Simulation summary

We ran scalar-relativistic LDA on a pair of neutral Mn and Ag atoms in vacuum (lowest electronic state found, head-on collision, vs. center-of-mass energy) (remark: not checked against measurements) and found that its r_min(E = 1 eV) is 1.862 Å, its r_min(E = 3 eV) is 1.752 Å, its r_min(E = 10 eV) is 1.557 Å, its r_min(E = 30 eV) is 1.322 Å, its r_min(E = 100 eV) is 1.047 Å and its r_min(E = 300 eV) is 0.816 Å.